Calculated properties

| compound | space group | system | theory | result |
|---|---|---|---|---|
| PbLa₂Si₂ | Cmmm, No. 65 | - | Ziman's formula (on r2SCAN's electron-phonon coupling, with PBEsol's spin-orbit correction) | (1/ρ)(dρ/dT) of the phonon-limited resistivity at 300 K in r2SCAN with any SOC correction 0.353 % per K |
| Al9Si2O16(BO3) | Cm | - | r2SCAN0 | formation energy from the elements -3.27 eV/atom |
| Zr₂Hf₂C₃ | C2/m, No. 12 | (201) facet | r2SCAN | γ_surf 2.35 J/m² |
| ThLi₂Te₃ | C2/m, No. 12 | - | r2SCANh | calculated smallest direct gap 2.16 eV; calculated band gap in the presence of spin-orbit coupling 2.01 eV; density ρ 5.82 g/cc; E_compound − E_competing phases -5 meV per atom |
| IrCa₃N₃ | Cmcm, No. 63 | - | r2SCAN | B0 98 GPa |
| NbAs | I4₁md, No. 109 | (103) facet | r2SCAN | γ_surf 1.96 J/m² |
| Ca₂P₂Se₆ | P2₁/c, No. 14 | - | AMSET without the carriers' screening of phonons (r2SCAN's bands fitted to HSE06's, with spin-orbit coupling) | μp at 900 K from AMSET 1 cm²/(V s); (S²σ)_max for hole doping (AMSET, T = 900 K) 2.6 μW/(cm K²); AMSET-predicted Seebeck coefficient α at nh = 10¹⁹ cm⁻³ and T = 900 K 570 uV/K; peak p-type ZT at 900 K with an assumed lattice thermal conductivity 0.22; second-best-axis μp at 900 K computed with AMSET 1 cm²/(V s); Fröhlich scattering rate for holes in the pristine material at 900 K 670.0 per ps |
| VTi₃ | Cmcm, No. 63 | - | r2SCAN | rms electron velocity at the Fermi level 2.54 10⁵ m/s; plasma frequency ωp along a 3.64 eV; plasma frequency ωp along b 2.68 eV; intraband plasma frequency for c-axis polarisation 2.82 eV |